Calculated properties

r²SCAN predicts that a substitutional boron impurity neighboring chromium at an interstitial site in Si (most stable geometry for each charge state) has a lowest eigenvalue of the elastic dipole tensor in charge state +1, with the Fermi level at the VBM (positive for lattice expansion) of -8.5 eV, an intermediate principal component of the defect elastic dipole in charge state +1, Fermi energy at the valence-band maximum, positive for a defect that expands the host of -5.0 eV and a largest principal elastic dipole component, q = +1, Fermi level referenced to and set at the VBM (positive sign for lattice dilation) of -3.4 eV.

RPA@PBEsol//r²SCAN+rVV10 predicts that AlMe3 adsorbed on bare NiSi(010), in the setting Pnma, whose b is the shortest axis (molecular adsorbate, areal density 0.89 nm⁻²) (remark: not checked against measurements; the thin slab distorts; counts from the monomer, though the vapour can be largely dimers; the surface is metastable, as it has a lower form; at best metastable, as a reacted form is lower in r2SCAN+rVV10) has a ΔE$_{ads}$ (negative means binding) of -0.79 eV.

HSE06 on r²SCAN+rVV10 geometries gives polar orthorhombic (Pca21) ZrO2 with In on 12.5% of the cation sites and Nb on 12.5% of the cation sites (stress-free, one quasi-random Zr24In4Nb4O64 cell, uniform polarization reversal through the tetragonal structure) a calculated band-gap energy (at the transition state) of 4.71 eV.

r²SCAN predicts that aluminum-doped tetragonal HfO$_{2}$ (P42/nmc), 6.25% of cation sites, with O vacancies on 1.56% (compensating) plus 3.12% (uncompensated) of O sites (zero pressure, one Hf$_{30}$Al$_{2}$O$_{61}$ SQS) (remark: not checked against measurements; the tetragonal cell is distorted, and is tetragonal only on average) has a smallest pseudocubic lattice constant of 5.047 Å, an intermediate pseudocubic lattice parameter of 5.051 Å and a longest pseudocubic axis of 5.164 Å.

r²SCAN gives an O atom (neighbours Ga at 1.79 Å (which has 4 O), Ga at 1.82 Å (5 O); 3.53 Å from the defect) at an O vacancy holding one H (charge -1; as H on metal; the missing O was bonded to 2 Ga and 2 Zn; nearest metals Ga at 1.1 Å, Ga at 1.7 Å, Zn at 2.5 Å, Ga at 3.2 Å and Zn at 3.4 Å) in amorphous Ga-Zn mixed oxide with a molar Ga-to-Zn ratio of 2:1 (remark: such values missed their lab check; a learned potential made the glass; metals trap two of the electrons, and in HSE06 such forms are almost never as stable as charge +1; includes a lasting rearrangement of the glass) a ¹⁷O quadrupole coupling constant (C_Q) of -4.63 MHz and a η$_{Q}$ of 0.77.

r²SCAN predicts that an In atom (bonded to 5 O; 2.08 Å from the defect) at an O vacancy (charge +2; the missing O was bonded to 2 In and 1 Zn; nearest metals Zn at 2.0 Å, In at 2.1 Å, In at 2.3 Å, Zn at 2.7 Å and Zn at 3.1 Å) in amorphous InGaZnO$_{4}$ (a-InGaZnO$_{4}$) (remark: such values missed their lab check, which had only other elements; a learned potential made the glass; the sign means little, as η is near 1) has a ¹¹⁵In NMR quadrupolar coupling parameter C_Q of 180 MHz and a η$_{Q}$ of 0.98.

r²SCAN on r²SCAN+rVV10 geometries gives a free-standing (100) film of 8 cation layers cut from tetragonal (P42/nmc) Hf0.5Zr0.5O2 (indexed on a 3.6 × 3.6 × 5.2 Å cell, Hf and Zr in alternate planes, with 5 H2O taken up on each face per 37 Å² cell) (remark: the same calculation in r2SCAN+rVV10 missed its lab check) a γ$_{surf}$ (mean of both faces, relative to the crystal and free H2O at 0 K) of -0.78 J/m².

rev-vdW-DF2 predicts that the bond scission of adsorbed CH$_{3}$N that gives CH$_{3}$* and N* on copper (111) (remark: this method missed its lab check) has an activation barrier relative to the adsorbed reactant of 2.13 eV.

ωB97M-V/SMD//B3LYP-D4 predicts that Si nitride Si-N bond cleavage by NH$_{2}$O⁻ (Si(OH)$_{3}$-NHSiH$_{3}$ cluster, aqueous phase) (extra explicit waters: 3, etchant: 1 M, mechanism: associative) (remark: this method missed its lab check; the change with temperature is unreliable; ωB97M-V's Si-N barriers are far below those from measured etch rates) has a maximum Gibbs energy rise from the reactants or any minimum to a later transition state at 80 °C of 55.8 kJ mol⁻¹ and a log10 of the pseudo-first-order Eyring rate constant per bond in s⁻¹ at 80 °C and 1 mol/L etchant of 4.6.

ωB97M-V//ωB97X-D3(BJ) gives dissociative electron ionisation of an isolated Si(O)H(OH) molecule into SiO(OH)⁺, atomic hydrogen and 2 outgoing electrons (remark: not checked against measurements) a minimum energy thermochemically required for the reaction at 0 K of 12.85 eV.

PBEsol on HSE06 geometries predicts that Cu on Si's site in 4H-SiC (P63mc) (4H polytype, charge -2, spin 1/2, on the hexagonal site of Si, about Cs symmetry, nucleus: Cu with 4 C at 2.01 to 2.05 Å, part of the defect and with the most spin) (remark: not checked against measurements) has a copper-63 quadrupolar coupling constant of 57.3 MHz.

HSE06-D3(BJ)//r²SCAN+rVV10 predicts that an inhibitor layer of (tert-butyl)(dimethylamino)dimethylsilane (bound by SiMe2(tBu)(NMe2) + H* → SiC6H15* + C2H7N) on methyl-terminated amorphous SiO$_{2}$ with residual OH (2.8 Si-CH$_{3}$ and 1.4 OH per nm²), a model of SiOCH (1.45 nm² surface unit cell) (remark: r2SCAN+rVV10 missed its lab check on layers' densities and losses; one more molecule would fit; one patch of a glass that a learned potential made; the slab may have a lower form) has a saturation coverage θ$_{sat}$ (filled until no sites remain or further molecules gain over 0.6 eV less than the first) of 0.7 molecules per nm².

r²SCAN+rVV10 gives the ligand transfer Cl* + Sn(acac)2 → acac* + SnCl(acac), which hands acac to a top Mg atom (originally bonded to 5 Cl) on MgCl$_{2}$(10$\bar{1}$4) slab (surface unit cell of 1.56 nm²) a zero-point correction to the activation barrier from the adsorbed state of 0.00 eV, a ΔZPE‡ (separated reactants → TS) of 0.00 eV, a zero-point energy change upon adsorption prior to reaction of 0 eV and a ΔZPE of reaction (separated reactants → separated products) of 0.00 eV.

PBEsol ΔSCF on r²SCAN+rVV10 geometries gives a C atom (bonded to O and Co, and to Ni of the surface) of intact adsorbed Co(CO)3(NO) on bare (110) face of NiAl (at a coverage of 1.08/nm²) (remark: its lab check passed, but had no case like this) a BE(C 1s) relative to the Fermi edge with single-line experimental calibration of 285.87 eV.

r²SCAN-D4/SMD//B3LYP-D4 predicts that Cl⁻-induced Ti–O bond scission in the TiO$_{2}$ model cluster Ti(OH)$_{3}$-OTi(OH)$_{3}$ in water (1 M etchant, 3 more waters treated explicitly, bond from the metal to the incoming group forms first) (remark: this method missed its lab check; the metal has fewer neighbors than in many solids, so may react far more easily than its film; the metal may hold too few waters; ωB97M-V's barriers on metals are below measured ones; forms with a further bridge, which can be much lower, were left out) has a maximum Gibbs energy rise from the reactants or any minimum to a later transition state at 25 °C of 62.4 kJ mol⁻¹ and a log10 of the pseudo-first-order Eyring rate constant per bond in s⁻¹ at 25 °C and 1 mol/L etchant of 1.9.

LDA gives wurtzite AlN co-doped with Mg (12.5% of cation sites) and Ti (12.5% of cation sites) (zero stress, single Al$_{36}$Mg$_{6}$Ti$_{6}$N$_{48}$ SQS, homogeneous polarization switching via the nonpolar h-BN-like phase) (remark: the same calculation in r2SCAN+rVV10 missed its lab check; real films switch at far lower fields) an E$_{c}$ (intrinsic, max. path slope, forward) of 13.5 MV/cm and an intrinsic E$_{c}$ from the steepest slope of the path (backward) of 13.7 MV/cm.

B2GP-PLYP-D3(BJ)//ωB97X-D3(BJ) predicts that gaseous RuBr3⁺ (triplet, cation of: ruthenium tribromide) (remark: the singlet is spin-contaminated, so the true gap is probably about twice this; a ground state's spin is unsure) has a singlet–triplet electronic energy gap (E$_{S}$ − E$_{T}$) of 0.22 eV.

PBEsol ΔSCF on r²SCAN+rVV10 geometries predicts that a surface Mo atom (bonded to 10 Mo, and to O and Cu of the adsorbate; 0.1 Å above the adsorbate-free surface's top heavy atom) beside the adsorbed product of the step Cu(acac)2 → Cu(acac)* + acac* on adsorbate-free Mo (110) facet (at a coverage of 0.89/nm²) (remark: its lab check passed, but had no case like this; the product may have lower forms) has a BE(Mo 3d5/2) relative to the Fermi edge with single-line experimental calibration of 227.95 eV and an E$_{B}$(Mo 3d5/2) − E$_{B}$(substrate Mo 3d5/2) of 0.06 eV.

ωB97X-D3(BJ) gives the gas-phase reaction CH3CH2OH + cyclo[CH2SiH2CH2SiH2] → CH3CH2OSiH2CH2SiH2CH3 (second reactant: a molecular model of a carbosilane ring of two Si; surface modeled: a low-k organosilicate) a length of the reacting H–O bond in the first reactant of 0.96 Å, a H–O Mayer bond order in the first reactant (reacting bond) of 0.98, a bond distance d(Si–C) (reactant 2, reacting bond) of 1.89 Å, a Mayer bond index for the Si-C bond that reacts in the second reactant of 1.03 and a Hirshfeld charge of the reacting Si atom in the second reactant of 0.34 e.

one-shot HSE06 on r²SCAN+rVV10 orbitals and geometries predicts that a freestanding (110)-oriented ZrO$_{2}$ thin film 8 cation layers thick, cut from the ferroelectric orthorhombic Pca2_1 phase (polar axis [001], no adsorbates) (remark: not checked against measurements; the k-mesh can miss a band edge) has an electron affinity from the bulk CBM, averaged over both surfaces of 1.24 eV.

r²SCAN+rVV10 predicts that the reaction [C5H14NSi]* + Ru(EtCp)2 → EtCp* + [C5H14NSi]Ru(EtCp)* (Ru(EtCp)2 = bis(ethylcyclopentadienyl)ruthenium) at a full inhibitor layer of (dimethylamino)trimethylsilane (bound by SiMe3(NMe2) → SiC5H14N* + ½ H2; 2.0 per nm²), less one molecule per cell, on bare (0001) face of cobalt (1.47 nm² surface unit cell) (remark: not checked against measurements; from a constrained structure, not a true saddle) has an E$_{TS}$ relative to the separated reactants of 2.85 eV and an activation barrier from the adsorbed state of 4.13 eV.

HSE06 ΔSCF on r²SCAN geometries predicts that an O atom (neighbours Ga at 1.87 Å (which has 5 O), In at 2.06 Å (6 O), In at 2.10 Å (5 O)) in amorphous oxide with a metal composition of In:Ga:Zn = 2:1:1 (defect-free, melt-quenched sample 3) (remark: not checked against measurements; a learned potential made the glass) has an O 1s binding energy relative to the average for oxygen in the defect-free film of -0.09 eV.

HISS predicts that V_O near an interface of HfO$_{2}$/SiO$_{2}$/Si(001) (0.1 Å into the amorphous HfO2 from interface 2, the first interface of SiO2 with HfO2, at a site bonded to 2 Hf + 1 Si, Fermi level at the VBM of Si, against O2 molecules) (remark: one site in one model; the defect moves or rebonds away from this site; not checked against measurements) has a defect formation energy E$_{f}$ for q = +1 of 5.88 eV.

B2GP-PLYP-D3(BJ)//ωB97X-D3(BJ) predicts that the gas-phase dissociative electron attachment e⁻ + MoF5(NHMe) → MoF5⁻ + NHMe (remark: not checked against measurements) has a minimum energy thermochemically required for the reaction at 0 K of -0.83 eV.